{"compound": "Al2Lu", "space_group": "Fd-3m", "system": "randomly placed Lu atoms on Al sites, 5.9 per 100 lattice sites, or 9% of the Al sites", "method": "PBEsol", "shortest distance from Lu to the nearest Lu [Å]": 2.78, "shortest distance from Lu to the nearest Al [Å]": 2.79, "shortest distance from Al to the nearest Al [Å]": 2.60}